monoclinic B2 Ba1 O5 Zn1 (space group C2, #5), free carriers (electrons) / r2SCAN+SOC / Seebeck coefficient (1e+18 cm⁻³ doping, 600 K): -500 μV/K / Seebeck coefficient (1e+19 cm⁻³ doping, 600 K): -304 μV/K / Seebeck coefficient (1e+20 cm⁻³ doping, 600 K): -129 μV/K
orthorhombic O7 Sn2 Zn3 (space group Cmc2₁, #36), evaluated at temperature T = 300 K / r²SCAN / phonon frequency below which 50% of the heat is carried: 57 cm-1 / phonon frequency below which 90% of the heat is carried: 169 cm-1
monoclinic palladium diselenide (space group P2₁/c, #14) / r2SCAN+rVV10 / ω_max: 267 cm-1 / phonon band center: 160 cm-1 / equivalent Debye temperature for the first phonon frequency moment: 307 K / widest phononic band gap: 0 cm-1 / ZPE: 29.7 meV/atom / specific heat at constant volume at 298 K: 0.267 kJ/(kg K)
orthorhombic Ba2 N1 O3 Ta1 (space group Cmcm, #63), holes / r2SCAN+SOC / peak relaxation-time-normalized power factor at 300 K: 9.1 ×10¹⁰ W/(m K² s) / peak relaxation-time-normalized power factor at 600 K: 17 ×10¹⁰ W/(m K² s) / peak relaxation-time-normalized power factor at 900 K: 23 ×10¹⁰ W/(m K² s)
orthorhombic Cs3 Na2 P3 Sn1 (space group Cmce, #64) / r2SCAN+rVV10 / single-axis rms displacement u_rms (Cs, 298 K): 0.155 Å / single-axis rms displacement u_rms (Na, 298 K): 0.138 Å / single-axis rms displacement u_rms (Sn, 298 K): 0.103 Å / single-axis rms displacement u_rms (P, 298 K): 0.118 Å
CaSc2S4 (space group Pnma), at 600 K / r²SCAN / lattice thermal conductivity along the a axis within a single 100 nm grain: 1.1 W/(m·K) / intragrain lattice thermal conductivity along b for a grain size of 100 nm: 2.4 W/(m·K) / phonon thermal conductivity in the c direction inside one 100 nm grain: 1.4 W/(m·K)
cubic Ba1 Mg1 O6 Sr1 Te1 (space group F4̄3m, #216) / r²SCAN (remark: signs depend on the cell's orientation) / optical-phonon contribution to the Pockels tensor element r41: -1.07 pm/V
tetragonal Mo2 Si1 (space group I4/mcm, #140) / r²SCAN / plasma frequency: 4.8 eV / root-mean-square Fermi velocity: 0.44 ×10⁶ m/s / Allen–Dynes logarithmically averaged phonon energy: 20 meV / Allen–Dynes root-mean-square phonon frequency ω2: 24 meV / Eliashberg function moment 2∫ω α²F(ω) dω: 370 meV² / λ-weighted median phonon energy: 20 meV
WMoO6 (space group P21/c) / r²SCAN (remark: has imaginary modes) / ion-clamped dielectric constant: 9.73 / n: 3.12 / birefringence: 0.062 / optical reflectivity at photon energies below Eg: 0.265 / electronic polarizability volume: 18.3 Å³ per formula unit / highest infrared-active longitudinal optical mode frequency: 877 cm-1
monoclinic Cs2 Se3 Sn1 (space group C2/m, #12), evaluated at temperature T = 300 K / r2SCAN+rVV10 / median group velocity vg of the heat carriers in the most thermally resistive direction: 0.75 km/s / median phonon lifetime (heat-carrying modes, minimum-κ direction): 2.8 ps
tetragonal Ba1 Gd2 O5 Pd1 (space group P4/mbm, #127), evaluated at temperature T = 600 K / r²SCAN / κph ∥ a: 1.6 W/(m·K) / κph ∥ b: 1.6 W/(m·K) / LTC along the c-axis: 2.1 W/(m·K)
rhombohedral ordered In₁.₅Al₀.₅O₃ (space group R3̄, #148) / r²SCAN / hole polaron binding energy (Fröhlich model): 351 meV / large-polaron binding energy for electrons: 79 meV
AgSeO3 (space group C2/m) / HSE06 / ion-clamped dielectric constant: 5.08 / n: 2.25 / birefringence: 0.475 / optical reflectivity at photon energies below Eg: 0.149 / electronic polarizability volume: 10.7 Å³ per formula unit
rhombohedral B2 Co1 Cr1 O6 (space group R3̄, #148), evaluated at temperature T = 600 K / r2SCAN+U / median mean free path (MFP) of heat-conducting phonons: 32 nm / median group velocity vg of the heat carriers: 5.0 km/s / median phonon scattering time for heat-carrying modes: 5.9 ps
monoclinic F5 Fe1 Y1 (space group C2/c, #15) / r2SCAN+U and HSE06 / static εr: 7.3
orthorhombic In1 La1 O1 Se2 (space group Aem2, #39) / r²SCAN (remark: has imaginary modes) / ion-clamped dielectric constant: 7.31 / n: 2.70 / birefringence: 0.071 / optical reflectivity at photon energies below Eg: 0.212 / electronic polarizability volume: 18.8 Å³ per formula unit / highest infrared-active longitudinal optical mode frequency: 516 cm-1
Sr3AsN (space group Pnma), at 300 K / r2SCAN+rVV10 / lattice contribution to the thermal conductivity: 1.7 W/(m·K) / lattice thermal conductivity without isotope scattering: 1.7 W/(m·K) / lattice thermal conductivity of a polycrystal with 100 nm grains: 1.4 W/(m·K) / phonon thermal diffusivity Dph: 1.1 mm²/s / volumetric heat capacity at constant volume: 1.49 MJ/(m³ K) / heat-capacity-weighted anharmonic linewidth (% of frequency): 3.6
orthorhombic Al1 La3 S6 (space group Cmc2₁, #36), free carriers (electrons) / r2SCAN+SOC / Seebeck coefficient (1e+18 cm⁻³ doping, 600 K): -636 μV/K / Seebeck coefficient (1e+19 cm⁻³ doping, 600 K): -438 μV/K / Seebeck coefficient (1e+20 cm⁻³ doping, 600 K): -244 μV/K / Seebeck coefficient (1e+21 cm⁻³ doping, 600 K): -73 μV/K
tetragonal yttrium chromate(V) (space group I4₁22, #98) / r2SCAN+U / first moment of the normalized yttrium partial phonon density of states: 178 cm-1 / first moment of the normalized chromium partial phonon density of states: 401 cm-1 / first moment of the normalized oxygen partial phonon density of states: 420 cm-1
La5Ti2O12 (space group C2/m) / r²SCAN (remark: has imaginary modes; may be too low, without LO-TO splitting) / ω_max: 637 cm-1
monoclinic Au1 O6 Rh1 Sr2 (space group C2/m, #12) / HSE06 / ion-clamped dielectric constant: 6.17 / n: 2.48 / birefringence: 0.357 / optical reflectivity at photon energies below Eg: 0.181 / electronic polarizability volume: 20.9 Å³ per formula unit
rhombohedral As2 Ba1 Ni2 O8 (space group R3̄, #148) / r2SCAN+U / single-axis rms displacement u_rms (Ba, 0 K): 0.042 Å / single-axis rms displacement u_rms (Ni, 0 K): 0.039 Å / single-axis rms displacement u_rms (As, 0 K): 0.034 Å / single-axis rms displacement u_rms (O, 0 K): 0.057 Å
tetragonal Ba3 O6 Sc2 (space group I4/mmm, #139), evaluated at temperature T = 300 K / r²SCAN / lattice thermal conductivity along the a axis within a single 100 nm grain: 4.0 W/(m·K) / intragrain lattice thermal conductivity along b for a grain size of 100 nm: 4.0 W/(m·K) / phonon thermal conductivity in the c direction inside one 100 nm grain: 2.1 W/(m·K)
orthorhombic Ag1 Co1 F8 Ni2 (space group Cmmm, #65) / r2SCAN+U / first moment of the normalized silver partial phonon density of states: 147 cm-1 / first moment of the normalized nickel partial phonon density of states: 222 cm-1 / first moment of the normalized cobalt partial phonon density of states: 232 cm-1 / first moment of the normalized fluorine partial phonon density of states: 282 cm-1
GaPO3S (space group P1), electrons / HSE06+SOC / Seebeck coefficient (1e+18 cm⁻³ doping, 600 K): -493 μV/K / Seebeck coefficient (1e+19 cm⁻³ doping, 600 K): -297 μV/K / Seebeck coefficient (1e+20 cm⁻³ doping, 600 K): -124 μV/K
orthorhombic B3 K1 O9 Sr4 (space group Ama2, #40) / r²SCAN / first moment of the normalized potassium partial phonon density of states: 120 cm-1 / first moment of the normalized strontium partial phonon density of states: 149 cm-1 / first moment of the normalized boron partial phonon density of states: 887 cm-1 / first moment of the normalized oxygen partial phonon density of states: 447 cm-1
NiRhTeO6 (space group P42nm), at 600 K / r2SCAN+U / lattice thermal conductivity along the a axis within a single 100 nm grain: 7.9 W/(m·K) / intragrain lattice thermal conductivity along b for a grain size of 100 nm: 7.9 W/(m·K) / phonon thermal conductivity in the c direction inside one 100 nm grain: 9.9 W/(m·K)
orthorhombic B1 K1 Na2 O3 (space group Pmmn, #59) / r²SCAN / ion-clamped dielectric constant: 2.39 / ε_ion: 3.96 / n: 1.55 / birefringence: 0.067 / optical reflectivity at photon energies below Eg: 0.046 / electronic polarizability volume: 7.01 Å³ per formula unit
rhombohedral Se2 Te1 (space group R3̄m, #166), free carriers (electrons) / r2SCAN+SOC (remark: The undoped crystal's own electrons and holes change the coefficient by 10 μV/K or more up to 10¹⁸ per cm³ at 300 K, up to 10¹⁹ at 600 K and up to 10¹⁹ at 900 K, and the second set's often at heavier doping and lower temperature too. Those values hang on the gap, and on giving electrons and holes the same relaxation time. r2SCAN usually makes a gap too narrow. HSE06 gives these bands a gap of 0.25 eV) / highest power factor normalised by the relaxation time at 300 K with a Seebeck coefficient of magnitude no less than 100 microvolts per K: 1.1 ×10¹⁰ W/(m K² s) / highest power factor normalised by the relaxation time at 600 K with a Seebeck coefficient of magnitude no less than 100 microvolts per K: 22 ×10¹⁰ W/(m K² s)
orthorhombic Ag2 Ba1 Ge1 Se4 (space group I222, #23) / r2SCAN+SOC (remark: The undoped crystal's own electrons and holes change the coefficient by 10 μV/K or more up to 10¹⁸ per cm³ at 600 K and up to 10¹⁹ at 900 K, and the second set's often at heavier doping and lower temperature too. Those values hang on the gap, and on giving electrons and holes the same relaxation time. r2SCAN usually makes a gap too narrow. HSE06 gives these bands a gap of 0.93 eV) / undoped thermopower at 300 K with ∇T along c: -226 μV/K / undoped thermopower at 600 K with ∇T along c: -146 μV/K / undoped thermopower at 900 K with ∇T along c: -112 μV/K
vendidaite (Al₂(SO₄)(OH)₃Cl·6H₂O), free carriers (electrons) / r2SCAN+SOC / Seebeck coefficient (1e+18 cm⁻³ doping, 900 K): -549 μV/K / Seebeck coefficient (1e+19 cm⁻³ doping, 900 K): -352 μV/K / Seebeck coefficient (1e+20 cm⁻³ doping, 900 K): -168 μV/K
pseudobrookite-type ferrous dititanate / r2SCAN+U / rms displacement of O along the a axis at 298 K: 0.093 Å / r.m.s. amplitude of vibration of oxygen parallel to the b axis at 298 K: 0.077 Å / rms displacement of O along c at 298 K: 0.077 Å